Simulation summary

At the RPBE level, Cd substituting for Ti at the (11-21)[1-100] symmetric tilt grain boundary in hcp Ti (one Cd atom per 0.25 nm² of GB area, tension normal to the GB at 0 K, lateral lattice parameters fixed, 36-site bicrystal, minimum width 5.1 Å, GB spacing 13 Å) (remark: not checked against measurements; a lower structure of the boundary may exist; the cell's two boundaries interact; the boundary hardly binds this guest, so it's unlikely to reach this coverage; usually a few % past an instability) shows an ideal tensile strength (maximum normal stress) of 11.2 GPa.
According to DFT-r2SCAN, CaO (Fm-3m) (in tension along [110], other stresses relaxed) (remark: this method missed its lab check; in r2SCAN an instability sets in before the peak) has an ideal tensile strength (first maximum of the true stress) of 25.2 GPa and a ratio of theoretical strength to Young's modulus (σ_th/E) of 0.128.
According to DFT-r2SCAN, Pd (Fm-3m) (in tension along [111], other stresses relaxed) (remark: this method missed its lab check; a lower, probably false magnetic state was set aside; in r2SCAN an instability sets in before the peak) has an ideal tensile strength (first maximum of the true stress) of 22.7 GPa and a ratio of theoretical strength to Young's modulus (σ_th/E) of 0.141.
At the RPBE level, Rh (Fm-3m) (under a constant hydrostatic pressure of 4 GPa, in tension along [111], other stresses relaxed, stress and strain counted from the hydrostatic state) (remark: not checked against measurements; in r2SCAN an instability sets in before the peak) shows an ideal tensile strength (first maximum of the true stress) of 38.0 GPa and an engineering tensile strain at peak stress of 22.5 %.
According to DFT-r2SCAN, a perfect crystal of L12 Al3Sc (uniaxial tension normal to (111) at 0 K, lateral lattice fixed, no shear, minimal cell (slip suppressed)) (remark: not checked against measurements) has an ideal tensile strength (maximum normal stress) of 16.4 GPa.
According to DFT-PBEsol, an ordered alloy with Ge on 1 of 16 Cu sites in Cu (Fm-3m) (neutral Cu15Ge cell with Im-3m symmetry, [110] tension, lateral contraction and shears free to relax) (remark: not checked against measurements; earlier instabilities weren't tested) has an ideal tensile strength (first maximum of the true stress) of 5.04 GPa, an engineering tensile strain at peak stress of 7.5 % and a Δσ_ideal/σ_ideal(pure host) of -11.2 %.
According to DFT-r2SCAN, Co (P63/mmc) (under [10-10] uniaxial tensile stress) (remark: the same calculation in PBEsol missed its lab check; this functional wrongly puts hcp cobalt above fcc, which may make its peak early; in PBEsol an instability sets in before the peak) has an ideal tensile strength (first maximum of the true stress) of 23.8 GPa.
According to HSE06 on r2SCAN geometries, O2 Ti1 (P42/mnm) (rutile-type structure, uniaxial tension along [100], other stresses relaxed) (remark: the same calculation in r2SCAN missed its lab check; in r2SCAN an instability sets in before the peak) has an ideal tensile strength estimated at the r2SCAN peak strain of 33.2 GPa.
At the DFT-PBEsol level, Co1 Si1 (P213) (B20 structure, uniaxial tension along [110]) (remark: the same calculation in r2SCAN missed its lab check) shows an ideal tensile strength (first maximum of the true stress) of 25.9 GPa.
At the DFT-PBEsol level, an ordered alloy with Hf on 1 of 16 W sites in W (Im-3m) (neutral W15Hf supercell, space group Pm-3m, uniaxial tension along [100], transverse stresses relaxed) (remark: not checked against measurements; earlier instabilities weren't tested) shows an ideal tensile strength (first maximum of the true stress) of 29.3 GPa and an engineering tensile strain at peak stress of 15 %.
According to RPBE, La2 O3 (P-3m1) (A-type, tensile strain applied along [2-1-10], all other stresses kept at zero) (remark: the same calculation in r2SCAN missed its lab check; in r2SCAN an instability sets in before the peak) has an ideal tensile strength (first maximum of the true stress) of 11.5 GPa.
At the DFT-r2SCAN level, CdSe (F-43m) (in tension along [110], other stresses relaxed) (remark: this method missed its lab check) shows an ideal tensile strength (first maximum of the true stress) of 5.09 GPa and a ratio of theoretical strength to Young's modulus (σ_th/E) of 0.117.
At the DFT-PBEsol level, O2 Zr1 (P42/nmc) (tetragonal structure, [110] uniaxial tensile stress, remaining stresses relaxed to zero) (remark: the same calculation in r2SCAN missed its lab check; in r2SCAN an instability sets in before the peak) shows an ideal tensile strength (first maximum of the true stress) of 94.2 GPa.
At the DFT-PBEsol level, CdS (P63mc) (wurtzite structure, in tension along [2-1-10], other stresses relaxed) (remark: the same calculation in r2SCAN missed its lab check) shows an ideal tensile strength (first maximum of the true stress) of 6.35 GPa.
At the DFT-PBEsol level, SnO2 (P42/mnm) (rutile-type structure, in tension along [100], other stresses relaxed) (remark: the same calculation in r2SCAN missed its lab check; in r2SCAN an instability sets in before the peak) shows an ideal tensile strength (first maximum of the true stress) of 24.4 GPa.
According to DFT-PBEsol, O2 Ru1 (P42/mnm) (rutile-type structure, uniaxial tension along [110], other stresses relaxed) (remark: the same calculation in r2SCAN missed its lab check; in r2SCAN an instability sets in before the peak) has an ideal tensile strength (first maximum of the true stress) of 21.3 GPa.
According to RPBE, Al3 Zr1 (I4/mmm) (D0₂₃ structure, uniaxial tension along [100], all other stresses relaxed) (remark: the same calculation in r2SCAN missed its lab check; in r2SCAN an instability sets in before the peak) has an ideal tensile strength (first maximum of the true stress) of 18.8 GPa.
According to DFT-PBEsol, an ordered alloy with B on 1 of 8 N sites in N1 Ti1 (Fm-3m) (neutral Ti8N7B cell of symmetry Fm-3m, in tension along [100], other stresses relaxed) (remark: not checked against measurements; earlier instabilities weren't tested; the pure host has one before its peak) has an ideal tensile strength (first maximum of the true stress) of 32.8 GPa and an engineering tensile strain at peak stress of 15 %.
According to DFT-r2SCAN, Al3 Ta1 (I4/mmm) (D022 structure, uniaxial tension along [001] at a constant hydrostatic pressure of 8 GPa, all other stress components relaxed, stress and strain measured from the hydrostatic state) (remark: not checked against measurements; in r2SCAN an instability sets in before the peak) has an ideal tensile strength (first maximum of the true stress) of 42.0 GPa and an engineering tensile strain at peak stress of 27.5 %.
According to DFT-PBEsol, Ga1 Sb1 (F-43m) (under [210] uniaxial tensile stress) (remark: the same calculation in r2SCAN missed its lab check) has an ideal tensile strength (first maximum of the true stress) of 8.42 GPa.
At the HSE06 on r2SCAN geometries level, an ordered alloy with C on 1 of 8 In sites in In1 P1 (F-43m) (neutral In7CP8 supercell, space group R3m, uniaxial tension along [111], all other stress components relaxed) (remark: not checked against measurements; a rough estimate, from a coarse k-mesh; the cell distorts with no load, and only one orientation of that was followed; earlier instabilities weren't tested) shows an ideal tensile strength estimated at the r2SCAN peak strain of 9.76 GPa.
At the DFT-r2SCAN level, the Σ5 [001]-axis symmetric tilt grain boundary with (210) boundary plane in fcc Ir (30-site bicrystal supercell, smallest width 3.9 Å, 13 Å between boundaries, stretched along the boundary normal at 0 K with lateral dimensions fixed, 450 eV energy cutoff) (remark: not checked against measurements; less sure, as a step didn't converge; a rearranged structure's, as it gave way in part first, so it may depend much on the loading steps; usually a few % past an instability) shows an ideal tensile strength (maximum normal stress) of 32.1 GPa.
According to DFT-PBEsol, an ordered alloy with Ca on 1 of 16 Mo sites in Mo (Im-3m) (neutral Mo15Ca cell of symmetry Pm-3m, in tension along [100], other stresses relaxed) (remark: not checked against measurements; earlier instabilities weren't tested) has an ideal tensile strength (first maximum of the true stress) of 25.0 GPa, an engineering tensile strain at peak stress of 12.5 % and a Δσ_ideal/σ_ideal(pure host) of -17.0 %.
At the DFT-PBEsol level, Al1 Rh1 (Pm-3m) (under [100] uniaxial tensile stress) (remark: the same calculation in r2SCAN missed its lab check; in r2SCAN an instability sets in before the peak) shows an ideal tensile strength (first maximum of the true stress) of 43.9 GPa.
At the optB88-vdW level, Mo1 S2 (P63/mmc) (2H polytype, [10-10] uniaxial tension, all other stress components zero) (remark: the same calculation in r2SCAN+rVV10 missed its lab check) shows an ideal tensile strength (first maximum of the true stress) of 24.1 GPa.
According to r2SCAN+rVV10, WS2 (P63/mmc) (2H polytype, in tension along [0001], other stresses relaxed) (remark: this method missed its lab check) has an ideal tensile strength (first maximum of the true stress) of 1.81 GPa and a ratio of theoretical strength to Young's modulus (σ_th/E) of 0.036.
At the HSE06 on r2SCAN+rVV10 geometries level, HfS2 (P-3m1) (1T polytype, in tension along [10-10], other stresses relaxed) (remark: the same calculation in r2SCAN+rVV10 missed its lab check; in r2SCAN+rVV10 an instability sets in before the peak) shows a theoretical tensile strength evaluated at the r2SCAN+rVV10 peak strain of 17.7 GPa.
At the DFT-PBEsol level, As1 B1 (F-43m) (constant hydrostatic P = 8 GPa, tension ∥ [111], other σ_ij relaxed, σ and ε referenced to the state under P alone) (remark: not checked against measurements) shows an ideal tensile strength (first maximum of the true stress) of 38.5 GPa and an engineering tensile strain at peak stress of 17.5 %.
According to r2SCAN+rVV10, BN (P63/mmc) (layered hexagonal structure, in tension along [10-10], other stresses relaxed) (remark: this method missed its lab check) has an ideal tensile strength (first maximum of the true stress) of 90.7 GPa and a ratio of theoretical strength to Young's modulus (σ_th/E) of 0.103.
According to DFT-PBEsol, In1 N1 (P63mc) (wurtzite-type, stretched along [0001] with transverse and shear stresses relaxed to zero) (remark: the same calculation in r2SCAN missed its lab check) has an ideal tensile strength (first maximum of the true stress) of 24.6 GPa.